Calculated properties

AlTiZnGa in #47 by PET-MAD-S 1.6 (machine-learned potential) -> cell volume per atom 14.9 A^3/atom
ScPd2Cu in #139 by vdW-DF3-opt2 -> cell volume per atom 15.1 A^3/atom